Relaxed structures from a DFT study of As on Ga's site near the interface of pseudomorphic In0.5Ga0.5As on InP(001)

They can include metastable forms and reference structures, such as a clean host or a free molecule. Learned potentials proposed many of the starting structures, and made any amorphous part.

A periodic cell (As113Ga47In144P80, charge +1, net moment 1 μB), relaxed in HSE06:
384
Lattice="11.8138 11.8138 0 -11.8138 11.8138 0 0 0 35.5036" pbc="T T T"
As -1.536 1.569 0.744
As 1.535 4.339 0.744
As -7.443 7.476 0.744
As -1.536 7.476 0.743
As 4.371 7.476 0.744
As -4.372 10.246 0.743
As 1.535 10.245 0.744
As 7.442 10.246 0.744
As -7.442 13.383 0.744
As -1.535 13.383 0.744
As 4.371 13.383 0.744
As -4.372 16.152 0.744
As 1.535 16.152 0.744
As 7.441 16.152 0.744
As -1.535 19.29 0.744
As 1.535 22.059 0.744
In 0 0.001 2.173
Ga -2.954 2.954 2.225
Ga 2.953 2.954 2.225
In -5.907 5.907 2.174
In 0 5.907 2.174
In 5.906 5.907 2.173
Ga -8.861 8.861 2.225
Ga -2.954 8.861 2.224
Ga 2.953 8.861 2.225
Ga 8.86 8.861 2.224
In -5.907 11.814 2.174
In 0 11.814 2.174
In 5.906 11.814 2.174
Ga -2.954 14.767 2.225
Ga 2.953 14.768 2.225
In 0 17.721 2.174
As -1.598 4.455 3.669
As 4.309 4.454 3.669
As -4.311 7.361 3.668
As 1.597 7.36 3.67
As -7.504 10.361 3.67
As -1.597 10.36 3.668
As 4.309 10.362 3.669
As 10.216 10.362 3.668
As -10.217 13.267 3.669
As -4.31 13.266 3.669
As 1.597 13.267 3.67
As 7.503 13.267 3.669
As -1.597 16.268 3.669
As 4.309 16.268 3.67
As -4.31 19.173 3.668
As 1.597 19.173 3.669
In 0 2.955 5.11
In -5.907 8.861 5.112
In 0 8.861 5.112
In 5.905 8.859 5.109
In -5.908 14.766 5.11
In -0.001 14.766 5.112
In 5.907 14.769 5.112
In 0.001 20.676 5.109
Ga -2.953 5.91 5.153
Ga 2.952 5.906 5.154
Ga -8.86 11.815 5.154
Ga -2.954 11.811 5.153
Ga 2.953 11.814 5.155
Ga 8.861 11.816 5.152
Ga -2.955 17.719 5.152
Ga 2.953 17.721 5.155
As -4.324 4.426 6.603
As 1.583 4.423 6.606
As -1.585 7.394 6.606
As 4.321 7.393 6.604
As -10.229 10.328 6.604
As -4.323 10.328 6.606
As 1.584 10.329 6.606
As 7.49 10.33 6.602
As -7.491 13.299 6.606
As -1.583 13.295 6.603
As 4.322 13.301 6.606
As 10.229 13.302 6.604
As -4.322 16.233 6.604
As 1.584 16.234 6.606
As -1.584 19.205 6.602
As 4.322 19.206 6.606
In 0.006 0.007 8.063
Ga -2.951 2.963 8.066
Ga 2.953 2.954 8.069
In -5.907 5.909 8.072
In -0.001 5.909 8.069
In 5.9 5.9 8.063
Ga -8.858 8.863 8.071
Ga -2.954 8.861 8.073
Ga 2.951 8.858 8.071
Ga 8.86 8.861 8.06
In -5.907 11.812 8.069
In -0.001 11.812 8.072
In 5.907 11.814 8.066
Ga -2.957 14.758 8.066
Ga 2.953 14.767 8.075
In 0 17.72 8.066
As -1.593 4.435 9.543
As 4.314 4.429 9.543
As -4.315 7.384 9.544
As 1.59 7.385 9.544
As -7.497 10.337 9.544
As -1.592 10.337 9.544
As 4.314 10.343 9.541
As 10.222 10.34 9.534
As -10.222 13.292 9.543
As -4.315 13.287 9.543
As 1.592 13.288 9.544
As 7.492 13.3 9.536
As -1.586 16.235 9.536
As 4.314 16.247 9.544
As -4.316 19.195 9.534
As 1.592 19.192 9.541
In 0.006 2.964 11.004
Ga -2.953 5.912 11.011
Ga 2.946 5.902 11.005
In 5.884 8.832 10.991
In -5.904 8.861 11.011
In -0.004 8.86 11.011
Ga -8.853 11.819 11.005
Ga -2.955 11.81 11.011
Ga 2.949 11.812 11.013
Ga 8.891 11.85 10.98
In -5.913 14.757 11.004
In -0.001 14.76 11.013
In 5.907 14.775 11.013
Ga -2.985 17.685 10.98
Ga 2.958 17.723 11.014
In 0.022 20.703 10.991
As 7.447 10.4 12.44
As -1.541 19.135 12.44
As -4.324 4.443 12.483
As 1.583 4.441 12.486
As -1.586 7.378 12.484
As 4.309 7.376 12.484
As -10.217 10.345 12.484
As -4.322 10.343 12.484
As 1.58 10.345 12.483
As -7.491 13.281 12.486
As -1.584 13.278 12.483
As 4.319 13.288 12.477
As 10.23 13.297 12.483
As -4.324 16.237 12.483
As 1.587 16.247 12.477
As 4.326 19.19 12.483
In 0.019 0.021 13.946
Ga -2.954 2.97 13.934
Ga 2.953 2.954 13.929
In 5.887 5.886 13.946
Ga -8.846 8.861 13.934
Ga -2.954 8.861 13.934
Ga 2.938 8.861 13.934
As 8.86 8.861 13.936
Ga -2.954 14.751 13.934
Ga 2.953 14.767 13.938
In -5.905 5.91 13.979
In -0.003 5.911 13.973
In -5.905 11.811 13.973
In -0.003 11.811 13.979
In 5.878 11.843 14.008
In 0.028 17.692 14.008
As -1.597 4.412 15.425
As 4.309 4.405 15.428
As -4.309 7.409 15.424
As 1.593 7.408 15.425
As -7.5 10.313 15.425
As -1.599 10.312 15.424
As 4.294 10.316 15.424
As -10.216 13.317 15.428
As -4.31 13.309 15.425
As 1.596 13.312 15.422
As 7.5 13.331 15.425
As -1.593 16.204 15.425
As 4.31 16.223 15.422
As 1.612 19.219 15.424
As 10.246 10.354 15.472
As -4.34 19.181 15.472
In -0.001 2.962 16.917
Ga -2.955 5.912 16.87
Ga 2.949 5.909 16.866
In -5.904 8.86 16.921
In -0.004 8.861 16.921
In 5.881 8.896 16.944
Ga -8.857 11.812 16.866
Ga -2.953 11.809 16.87
Ga 2.944 11.82 16.878
Ga 8.821 11.851 16.902
In -5.907 14.76 16.917
In 0.007 14.756 16.93
In 5.899 14.779 16.93
Ga -2.915 17.684 16.902
Ga 2.962 17.715 16.878
In 0.026 20.639 16.944
As -4.371 4.526 18.355
As 1.536 4.524 18.352
As -1.536 7.292 18.354
As 4.372 7.287 18.353
As -10.279 10.434 18.353
As -4.372 10.429 18.354
As 1.532 10.428 18.354
As 7.44 10.432 18.37
As -7.444 13.197 18.352
As -1.537 13.195 18.355
As 4.37 13.2 18.355
As 10.284 13.205 18.357
As -4.378 16.329 18.357
As 1.536 16.334 18.355
As -1.534 19.103 18.37
As 4.374 19.107 18.354
In -2.956 2.96 19.919
In 2.953 2.954 19.912
In -8.859 8.86 19.915
In -2.954 8.861 19.914
In 2.951 8.861 19.915
In 8.86 8.861 19.929
In -2.952 14.761 19.919
In 2.953 14.768 19.919
In -0.001 0 19.966
In -5.907 5.909 19.963
In -0.001 5.909 19.959
In 5.907 5.908 19.966
In -5.907 11.812 19.959
In -0.001 11.812 19.963
In 5.897 11.823 19.973
In 0.009 17.712 19.973
P 1.471 1.499 21.408
P -1.469 4.412 21.41
P -4.436 7.406 21.41
P 1.471 7.404 21.408
P 7.376 7.404 21.414
P -7.379 10.317 21.408
P -1.472 10.315 21.41
P 4.433 10.315 21.412
P -4.438 13.31 21.41
P 1.47 13.311 21.41
P 7.378 13.314 21.412
P -7.378 16.222 21.408
P -1.472 16.22 21.412
P 4.437 16.224 21.41
P 1.473 19.22 21.412
P -1.47 22.131 21.414
In 0 2.954 22.906
In -2.954 5.909 22.87
In 2.953 5.907 22.869
In -5.907 8.861 22.905
In 0 8.86 22.905
In 5.905 8.862 22.91
In -8.86 11.814 22.869
In -2.954 11.812 22.87
In 2.951 11.814 22.871
In 8.859 11.816 22.873
In -5.907 14.767 22.906
In 0 14.765 22.909
In 5.906 14.77 22.909
In -2.953 17.719 22.873
In 2.955 17.721 22.872
In 0.002 20.673 22.91
P -4.424 4.439 24.357
P 1.482 4.437 24.357
P -1.481 7.377 24.357
P 4.424 7.376 24.357
P -10.331 10.345 24.357
P -4.426 10.344 24.357
P 1.481 10.344 24.357
P 7.388 10.345 24.358
P -7.39 13.284 24.357
P -1.483 13.283 24.357
P 4.425 13.284 24.357
P 10.333 13.285 24.358
P -4.426 16.25 24.358
P 1.482 16.251 24.357
P -1.482 19.19 24.358
P 4.425 19.191 24.357
In 0 0.001 25.833
In -2.954 2.955 25.832
In 2.953 2.954 25.832
In -5.907 5.908 25.833
In 0 5.907 25.832
In 5.906 5.907 25.833
In -8.86 8.861 25.832
In -2.954 8.861 25.831
In 2.953 8.86 25.832
In 8.86 8.861 25.833
In -5.907 11.814 25.832
In -0.001 11.813 25.833
In 5.906 11.815 25.833
In -2.954 14.767 25.832
In 2.953 14.768 25.832
In 0 17.72 25.833
P 1.475 1.477 27.302
P -1.475 4.431 27.302
P 4.431 4.43 27.302
P -4.431 7.384 27.302
P 1.475 7.384 27.302
P 7.382 7.384 27.302
P -7.383 10.338 27.302
P -1.476 10.337 27.302
P 4.431 10.337 27.302
P 10.338 10.338 27.302
P -4.432 13.291 27.302
P 1.475 13.291 27.301
P 7.382 13.291 27.302
P -1.476 16.244 27.302
P 4.431 16.244 27.301
P 1.475 19.198 27.302
In 0 2.954 28.776
In -2.954 5.907 28.776
In 2.953 5.907 28.776
In -5.907 8.861 28.775
In 0 8.861 28.775
In 5.906 8.861 28.775
In -8.861 11.814 28.776
In -2.954 11.814 28.776
In 2.953 11.814 28.776
In 8.86 11.814 28.776
In -5.907 14.767 28.776
In 0 14.767 28.775
In 5.907 14.768 28.775
In -2.954 17.721 28.776
In 2.953 17.721 28.776
In 0 20.674 28.775
P -1.482 1.484 30.247
P -4.425 4.423 30.247
P 1.482 4.423 30.247
P -7.389 7.391 30.247
P -1.482 7.391 30.247
P 4.425 7.391 30.247
P -10.332 10.33 30.247
P -4.425 10.33 30.247
P 1.481 10.33 30.247
P 7.388 10.33 30.247
P -7.389 13.298 30.247
P -1.482 13.298 30.247
P 4.425 13.298 30.246
P -4.425 16.237 30.247
P 1.482 16.237 30.246
P -1.482 19.205 30.247
In 0 0 31.7
In -2.954 2.954 31.737
In 2.953 2.954 31.738
In -5.907 5.907 31.7
In 0 5.907 31.701
In 5.906 5.907 31.7
In -8.861 8.861 31.737
In -2.954 8.861 31.738
In 2.953 8.861 31.737
In 8.86 8.861 31.737
In -5.907 11.814 31.701
In 0 11.814 31.7
In 5.906 11.814 31.7
In -2.954 14.768 31.737
In 2.953 14.768 31.737
In 0 17.721 31.7
P -1.471 4.452 33.193
P 4.436 4.452 33.194
P -4.437 7.362 33.194
P 1.47 7.363 33.194
P -7.378 10.359 33.194
P -1.471 10.359 33.194
P 4.436 10.359 33.193
P 10.342 10.359 33.194
P -10.343 13.269 33.194
P -4.436 13.27 33.194
P 1.47 13.269 33.193
P 7.377 13.27 33.193
P -1.471 16.266 33.193
P 4.436 16.266 33.193
P -4.436 19.176 33.194
P 1.47 19.176 33.193
In 0 2.954 34.643
In -5.907 8.861 34.643
In 0 8.861 34.643
In 5.906 8.861 34.643
In -5.907 14.767 34.643
In 0 14.768 34.643
In 5.906 14.768 34.643
In 0 20.674 34.643
In -2.954 5.907 34.69
In 2.953 5.907 34.69
In -8.861 11.814 34.69
In -2.954 11.814 34.69
In 2.953 11.814 34.69
In 8.86 11.814 34.69
In -2.954 17.721 34.69
In 2.953 17.721 34.69

A periodic cell (As113Ga47In144P80), relaxed in HSE06:
384
Lattice="11.8138 11.8138 0 -11.8138 11.8138 0 0 0 35.5036" pbc="T T T"
As -1.535 1.569 0.744
As 1.535 4.338 0.741
As -7.443 7.477 0.742
As -1.534 7.473 0.737
As 4.372 7.475 0.744
As -4.374 10.248 0.738
As 1.536 10.245 0.742
As 7.442 10.245 0.745
As -7.443 13.383 0.741
As -1.536 13.383 0.742
As 4.372 13.382 0.743
As -4.372 16.152 0.744
As 1.534 16.153 0.743
As 7.442 16.152 0.742
As -1.536 19.29 0.745
As 1.534 22.06 0.744
In 0 0 2.178
Ga -2.953 2.955 2.227
Ga 2.953 2.954 2.224
In -5.907 5.907 2.173
In 0.001 5.907 2.173
In 5.907 5.907 2.178
Ga -8.861 8.861 2.227
Ga -2.954 8.861 2.214
Ga 2.953 8.86 2.227
Ga 8.86 8.861 2.229
In -5.909 11.814 2.173
In 0 11.814 2.173
In 5.907 11.814 2.177
Ga -2.955 14.766 2.227
Ga 2.953 14.768 2.224
In -0.001 17.721 2.177
As -1.596 4.456 3.667
As 4.308 4.453 3.668
As -4.308 7.366 3.658
As 1.597 7.359 3.668
As -7.505 10.362 3.668
As -1.599 10.355 3.658
As 4.31 10.361 3.669
As 10.216 10.361 3.671
As -10.216 13.269 3.668
As -4.312 13.265 3.667
As 1.597 13.267 3.665
As 7.504 13.268 3.669
As -1.598 16.267 3.669
As 4.309 16.268 3.665
As -4.31 19.174 3.671
As 1.597 19.174 3.669
In 0.002 2.956 5.113
Ga -2.952 5.918 5.146
In -5.904 8.861 5.109
In -0.003 8.86 5.109
In 5.906 8.86 5.116
Ga -2.956 11.803 5.146
In -5.91 14.766 5.113
In 0 14.765 5.112
In 5.906 14.77 5.112
In 0 20.675 5.116
Ga 2.953 5.906 5.156
Ga -8.861 11.815 5.156
Ga 2.952 11.816 5.154
Ga 8.861 11.816 5.158
Ga -2.955 17.719 5.158
Ga 2.954 17.719 5.154
As -4.324 4.44 6.589
As 1.584 4.423 6.607
As -1.583 7.394 6.604
As 4.322 7.39 6.604
As -10.229 10.332 6.604
As -4.324 10.328 6.604
As 1.579 10.33 6.596
As 7.49 10.331 6.605
As -7.492 13.298 6.607
As -1.583 13.281 6.589
As 4.321 13.3 6.601
As 10.231 13.303 6.603
As -4.324 16.232 6.603
As 1.585 16.234 6.601
As -1.584 19.204 6.605
As 4.327 19.205 6.596
In -0.001 0.002 8.072
Ga -2.953 2.979 8.052
Ga 2.953 2.954 8.077
In -5.907 5.911 8.072
In 0.003 5.911 8.075
In 5.907 5.905 8.072
Ga -8.854 8.859 8.064
Ga -2.954 8.861 8.074
Ga 2.947 8.862 8.065
Ga 8.86 8.861 8.072
In -5.91 11.81 8.076
In 0 11.811 8.072
In 5.905 11.817 8.071
Ga -2.954 14.742 8.051
Ga 2.953 14.767 8.073
In 0.001 17.718 8.071
As -1.591 4.436 9.541
As 4.317 4.429 9.546
As -4.317 7.386 9.545
As 1.595 7.386 9.545
As -7.503 10.335 9.545
As -1.591 10.336 9.545
As 4.306 10.338 9.529
As 10.218 10.342 9.542
As -10.225 13.292 9.546
As -4.316 13.285 9.541
As 1.591 13.288 9.541
As 7.493 13.326 9.51
As -1.587 16.208 9.509
As 4.315 16.247 9.541
As -4.311 19.193 9.542
As 1.601 19.197 9.529
In 0.001 2.962 11.013
Ga -2.954 5.91 11.013
Ga 2.959 5.91 11.014
In -5.909 8.861 11.015
In 0.002 8.86 11.015
In 5.898 8.861 10.993
Ga -8.867 11.811 11.015
Ga -2.954 11.811 11.013
Ga 2.954 11.812 11.009
Ga 8.86 11.866 10.967
In -5.909 14.759 11.013
In 0.001 14.763 11.012
In 5.905 14.772 11.012
Ga -2.953 17.668 10.966
Ga 2.952 17.723 11.009
In 0.008 20.673 10.993
As 7.436 10.444 12.399
As -1.53 19.09 12.397
As -4.325 4.442 12.484
As 1.588 4.442 12.485
As -1.584 7.377 12.485
As 4.332 7.38 12.486
As -10.24 10.341 12.486
As -4.324 10.344 12.485
As 1.587 10.344 12.484
As -7.496 13.279 12.485
As -1.582 13.279 12.483
As 4.314 13.291 12.479
As 10.226 13.293 12.481
As -4.32 16.242 12.48
As 1.592 16.244 12.478
As 4.319 19.191 12.484
Ga -2.954 2.963 13.934
Ga 2.953 2.954 13.938
Ga -2.954 8.861 13.934
Ga 2.957 8.861 13.934
As 8.86 8.861 13.932
Ga -2.954 14.758 13.934
Ga 2.953 14.768 13.928
Ga 2.949 20.674 13.934
In 0.002 0.016 13.972
In -5.91 5.91 13.976
In 0.002 5.91 13.976
In -5.91 11.812 13.976
In 0.003 11.812 13.976
In 5.892 11.841 13.98
In -5.909 17.706 13.971
In 0.014 17.694 13.979
As -1.596 4.412 15.425
As 4.308 4.404 15.426
As -4.311 7.408 15.423
As 1.601 7.409 15.424
As -7.508 10.313 15.424
As -1.596 10.313 15.423
As 4.316 10.314 15.422
As -10.215 13.319 15.426
As -4.312 13.31 15.425
As 1.601 13.311 15.423
As 7.503 13.326 15.428
As -1.597 16.21 15.427
As 4.304 16.224 15.423
As 1.589 19.222 15.422
As 10.251 10.39 15.511
As -4.346 19.147 15.509
In 0.002 2.96 16.919
Ga -2.954 5.911 16.869
Ga 2.955 5.908 16.87
In -5.91 8.86 16.918
In 0.002 8.862 16.918
In 5.894 8.868 16.943
Ga -8.863 11.814 16.87
Ga -2.954 11.811 16.869
Ga 2.957 11.813 16.869
Ga 8.851 11.864 16.916
In -5.909 14.762 16.919
In 0.003 14.758 16.921
In 5.903 14.778 16.921
Ga -2.944 17.672 16.915
Ga 2.948 17.723 16.868
In 0.012 20.669 16.943
As -4.373 4.529 18.356
As 1.536 4.526 18.355
As -1.534 7.295 18.353
As 4.364 7.291 18.367
As -10.271 10.432 18.367
As -4.374 10.427 18.353
As 1.539 10.428 18.353
As 7.442 10.435 18.364
As -7.443 13.196 18.355
As -1.535 13.194 18.356
As 4.373 13.201 18.353
As 10.283 13.232 18.384
As -4.376 16.305 18.383
As 1.533 16.334 18.353
As -1.536 19.101 18.364
As 4.367 19.108 18.353
In -2.956 2.978 19.933
In 2.953 2.954 19.911
In -8.855 8.862 19.921
In -2.954 8.861 19.912
In 2.947 8.86 19.921
In 8.86 8.861 19.918
In -2.952 14.745 19.933
In 2.953 14.768 19.911
In 0.001 0.004 19.963
In -5.91 5.912 19.958
In 0 5.911 19.959
In 5.905 5.904 19.963
In -5.908 11.811 19.959
In 0.002 11.81 19.958
In 5.904 11.819 19.964
In 0.002 17.717 19.964
P 1.472 1.502 21.414
P -1.468 4.425 21.424
P -4.438 7.408 21.411
P 1.467 7.405 21.417
P 7.377 7.404 21.412
P -7.375 10.317 21.417
P -1.47 10.314 21.411
P 4.434 10.318 21.413
P -4.439 13.297 21.424
P 1.471 13.311 21.409
P 7.376 13.317 21.414
P -7.379 16.221 21.414
P -1.469 16.219 21.414
P 4.435 16.224 21.409
P 1.472 19.218 21.413
P -1.47 22.132 21.412
In 0.001 2.957 22.907
In -2.956 5.917 22.876
In 2.952 5.906 22.869
In -5.905 8.861 22.909
In -0.003 8.861 22.909
In 5.906 8.862 22.904
In -8.86 11.816 22.869
In -2.952 11.805 22.875
In 2.952 11.816 22.869
In 8.859 11.817 22.867
In -5.908 14.765 22.907
In 0.002 14.765 22.907
In 5.904 14.771 22.907
In -2.953 17.719 22.867
In 2.954 17.72 22.869
In 0 20.674 22.904
P -4.427 4.44 24.36
P 1.482 4.439 24.362
P -1.483 7.382 24.367
P 4.425 7.377 24.358
P -10.332 10.345 24.358
P -4.425 10.34 24.367
P 1.481 10.346 24.359
P 7.388 10.346 24.357
P -7.39 13.283 24.362
P -1.481 13.282 24.36
P 4.423 13.285 24.359
P 10.331 13.286 24.358
P -4.425 16.25 24.358
P 1.483 16.25 24.359
P -1.482 19.19 24.357
P 4.425 19.19 24.359
In -0.001 0.001 25.83
In -2.954 2.955 25.83
In 2.953 2.954 25.833
In -5.908 5.908 25.834
In 0 5.908 25.834
In 5.907 5.907 25.83
In -8.861 8.861 25.83
In -2.954 8.861 25.841
In 2.953 8.861 25.83
In 8.86 8.861 25.828
In -5.907 11.814 25.834
In 0 11.814 25.834
In 5.906 11.815 25.83
In -2.953 14.767 25.83
In 2.953 14.768 25.833
In -0.001 17.721 25.83
P 1.474 1.477 27.303
P -1.476 4.431 27.304
P 4.432 4.431 27.303
P -4.433 7.383 27.308
P 1.476 7.385 27.304
P 7.382 7.384 27.301
P -7.384 10.337 27.304
P -1.475 10.339 27.308
P 4.432 10.338 27.302
P 10.338 10.338 27.301
P -4.431 13.291 27.304
P 1.475 13.291 27.305
P 7.382 13.291 27.302
P -1.476 16.244 27.302
P 4.431 16.244 27.305
P 1.474 19.198 27.302
In -0.001 2.954 28.775
In -2.954 5.906 28.778
In 2.954 5.908 28.776
In -5.909 8.861 28.777
In 0.001 8.861 28.777
In 5.907 8.861 28.773
In -8.862 11.814 28.776
In -2.954 11.816 28.778
In 2.954 11.814 28.776
In 8.86 11.814 28.774
In -5.907 14.768 28.775
In -0.001 14.768 28.775
In 5.907 14.767 28.775
In -2.954 17.721 28.774
In 2.952 17.721 28.776
In -0.001 20.675 28.773
P -1.483 1.483 30.246
P 1.482 4.423 30.246
P -7.391 7.391 30.248
P -1.482 7.391 30.248
P 4.426 7.392 30.247
P -4.426 10.331 30.248
P 1.483 10.331 30.248
P 7.389 10.33 30.246
P -7.39 13.298 30.247
P -1.482 13.3 30.248
P 4.425 13.298 30.248
P -4.425 16.238 30.246
P 1.481 16.238 30.248
P 7.388 16.236 30.248
P -1.483 19.205 30.246
P 1.48 22.144 30.247
In -0.001 0 31.7
In -2.954 2.952 31.737
In 2.953 2.954 31.738
In -5.908 5.907 31.7
In 0 5.907 31.7
In 5.907 5.908 31.7
In -8.862 8.861 31.738
In -2.954 8.861 31.738
In 2.955 8.861 31.738
In 8.86 8.861 31.738
In -5.908 11.815 31.7
In 0 11.815 31.701
In 5.907 11.814 31.701
In -2.954 14.769 31.738
In 2.953 14.768 31.738
In -0.001 17.722 31.701
P -1.471 4.45 33.192
P 4.436 4.452 33.192
P -4.437 7.362 33.192
P 1.472 7.362 33.192
P -7.38 10.359 33.192
P -1.471 10.359 33.192
P 4.437 10.358 33.194
P 10.342 10.359 33.194
P -10.344 13.269 33.192
P -4.437 13.271 33.192
P 1.471 13.27 33.194
P 7.378 13.269 33.194
P -1.472 16.267 33.194
P 4.435 16.266 33.194
P -4.436 19.177 33.194
P 1.469 19.177 33.194
In -0.001 2.953 34.644
In -5.909 8.861 34.641
In 0.001 8.861 34.641
In 5.907 8.861 34.645
In -5.907 14.768 34.644
In -0.001 14.768 34.644
In 5.907 14.767 34.644
In -0.001 20.674 34.645
In -2.954 5.905 34.688
In 2.954 5.907 34.69
In -8.862 11.814 34.69
In -2.954 11.816 34.688
In 2.954 11.814 34.691
In 8.86 11.814 34.692
In -2.954 17.721 34.692
In 2.952 17.722 34.691
